Computed values

r2SCAN+U run on potassium sodium nickel oxide (KNa2Ni3O6) (space group C2/m) finished: maximum local magnetic moment = 1.01 Bohr magnetons, saturation magnetization = 0.00 T, energy by which FM order is favored over the best competing order = -5 meV per magnetic atom
r2SCAN+rVV10 run on silver gold iodide (AgAu2I3) (space group Cmc2_1) finished: enthalpy of formation = -0.04 eV/atom